* Al₄Ga₄Mg₅ [P-1, No. 2], neutral V_Mg center (4-fold site), 26-atom cell, from the pure elements: DFT-PBEsol defect formation energy 1.18 eV
* GeS₃Se₃Sn₂ [P3m1, No. 156], neutral Snᵢ center, 36-atom cell, from the pure elements: r2SCAN+D3(BJ) (remark: doubtful) defect formation energy -0.15 eV
* Fe₅Hf [F-43m, No. 216], neutral Hf_Fe center (16-fold site), 24-atom cell, Fe-rich: DFT-PBEsol defect formation energy -0.12 eV
* Al₄As₃N [C2, No. 5], neutral N_As center (site 1 of 2), 48-atom cell, from the pure elements: DFT-HSE06 (remark: doubtful: it includes the strain energy of another functional's geometry) defect formation energy -1.13 eV
* Al₃As₇Ga₂In₂ [Cm, No. 8], neutral V_As center (site 2 of 7), 56-atom cell, from the pure elements: DFT (LDA) (remark: doubtful: it includes the strain energy of another functional's geometry) defect formation energy 2.29 eV
* Br₅Na₃Rb₂ [C2/m, No. 12], neutral V_Br center (next to 4 Na), 30-atom cell, from the pure elements: DFT-PBEsol defect formation energy 3.98 eV
* As₂NiRb₂ [Cmcm, No. 63], neutral V_Rb center (16-fold site), 30-atom cell, from the pure elements: DFT-HSE06 defect formation energy 1.10 eV
* Cd3Zn4Se7 [R3], neutral Cd vacancy, 42-atom cell, from the pure elements: DFT-HSE06 (remark: doubtful: it includes the strain energy of another functional's geometry) defect formation energy 4.36 eV
* Pb₅S₂Se₃ [C2/m, No. 12], neutral V_Pb center (next to 3 S and 3 Se), 30-atom cell, from the pure elements: DFT-PBEsol defect formation energy 2.20 eV
* AgO₇ScV₂ [C2, No. 5], neutral v_O center (site 3 of 4), 33-atom cell, from the pure elements: DFT-r2SCAN defect formation energy 4.43 eV
* Sn2GeSi [I-42d], neutral Ge-on-Sn antisite, 32-atom cell, from the pure elements: DFT-r2SCAN defect formation energy 0.07 eV
* Al₃Ga₄N₃P₄ [Cm, No. 8], neutral V_N center (next to 1 Al and 3 Ga), 42-atom cell, from the pure elements: DFT-PBEsol defect formation energy 2.70 eV
* Ga₂Sr₂Zn [C2/m, No. 12], neutral V_Ga center (9-fold site), 30-atom cell, from the pure elements: DFT-PBEsol defect formation energy 1.15 eV
* CdLiRbS₂ [C2/m, No. 12], neutral V_S center (5-fold site), 30-atom cell, from the pure elements: rev-vdW-DF2 (remark: doubtful: it includes the strain energy of another functional's geometry) defect formation energy 3.04 eV
* dititanium carbide [P-3m1, No. 164], neutral V_C center, 27-atom cell, Ti-rich: DFT (LDA) (remark: doubtful: it includes the strain energy of another functional's geometry) defect formation energy 0.88 eV
* In7GaAs5Sb3 [R3m], neutral As-on-In antisite (site 5 of 7), 48-atom cell, from the pure elements: DFT-r2SCAN defect formation energy 2.10 eV